Computed values

| formula | symmetry | system | functional | result |
|---|---|---|---|---|
| CrV2Te4 | Cm | - | r2SCAN | magnetic moment at the Cr site 3.33 Bohr magnetons |
| Mg2AlCr3S8 | R-3m | - | r2SCAN | absolute value of the nuclear quadrupole coupling constant of aluminum 1.11 MHz; highest NQR transition frequency for Al 0.332 MHz; EFG tensor eigenvalue Vzz for Cr -0.91 ×10²¹ V/m²; chromium electric field gradient (EFG) asymmetry parameter 0.40; absolute value of the nuclear quadrupole coupling constant of chromium 3.31 MHz; highest NQR transition frequency for Cr 1.70 MHz |
| NaAs2S3 | Cm | - | r²SCAN+rVV10 | conduction-band effective mass normal to the (001) plane 0.32 m_e; electron mass parallel to the a-axis 4.7 m_e; electron m* (∥ b) 5.4 m_e |
| La2H4S | R-3m | - | r2SCAN | mean Bader atomic volume of lanthanum 20.0 Å^3; mean Bader atomic volume of hydrogen 9.0 Å^3; mean Bader atomic volume of sulfur 26.9 Å^3 |
| Hf4C2TeSe | P-6m2 | - | r2SCAN | ε″ (interband, 3 eV) 8.4; ε″ (interband, 5 eV) 10 |
| Nb7SrO9 | P4/mmm | - | r2SCAN | ΔHf -2.5 eV per atom |
| NbTaSnO6 | Cm | - | r2SCAN | density of states effective mass of holes 5.1 m_e; VB effective density of states at 300 K 2.9e+20 cm^-3; energy separation between the two highest valence bands 1.94 eV |
| Bi2Ag2Ca | Cmcm | - | r²SCAN+rVV10 | calculated energy gap 0.0 eV |
| 6H-Ru2GdBa3O9 | - | - | r2SCAN | electron occupation of the 4d subshell per ruthenium atom 5.7; VBM-referenced center of mass of the occupied Ru 4d partial DOS -4.33 eV; electron occupation of the 2p subshell per oxygen atom 5.0; VBM-referenced center of mass of the occupied O 2p partial DOS -3.34 eV |
| GaZn2Rh4Ge | P4/mmm | - | r2SCAN | Rh-4d N(EF) per eV per Rh atom 0.24; Zn-3d N(EF) per eV per Zn atom 0.008; Ga-4s N(EF) per eV per Ga atom 0.022; Ga-4p N(EF) per eV per Ga atom 0.089; Ge-4s N(EF) per eV per Ge atom 0.017; Ge-4p N(EF) per eV per Ge atom 0.12 |
| Rb2CuCl4·2H2O | P4_2/mnm | - | r2SCAN | electron effective mass mn* (density of states) 17 m_e; effective DOS Nc (T = 300 K) 1.8e+21 cm^-3; energy of the next same-spin conduction band above the lowest conduction band 0.00 eV; opposite-spin CB edge relative to the overall CB minimum 3.55 eV; mh* 2.4 m_e; density of states effective mass of holes 1.3 m_e |
| PdNiLa2Sb2 | P-6m2 | - | r2SCAN | mean Bader atomic volume of lanthanum 22.7 Å^3; mean Bader atomic volume of nickel 19.1 Å^3; mean Bader atomic volume of palladium 23.3 Å^3; mean Bader atomic volume of antimony 30.3 Å^3 |
| Mg3NiPd2 | P-3m1 | - | r2SCAN | ωp 6.46 eV; RMS Fermi velocity 7.11 ×10⁵ m/s; ρλ 9.52 ×10⁻¹⁶ Ω m²; smallest principal plasma frequency 6.43 eV; maximum plasma energy ħω_p 6.47 eV; ρ0λ along the best axis 9.44 ×10⁻¹⁶ Ω m² |
| GdBa2O3Br | P4/nmm | Mössbauer hyperfine parameters of 155Gd | r2SCAN | Gd IS (vs. SmPd3 source) 0.39 mm/s; eQV_zz(Gd) 10.56 mm/s; EFG tensor eigenvalue Vzz for Gd 24.0 ×10²¹ V/m²; gadolinium electric field gradient (EFG) asymmetry parameter 0.00 |
| Ru2FeTa | Fm-3m | - | r2SCAN | ε″ (interband, 3 eV) 29; ε″ (interband, 5 eV) 15 |
| RuNp3Rb2O12 | P-1 | - | r²SCAN+U | volume per atom 17 A^3/atom |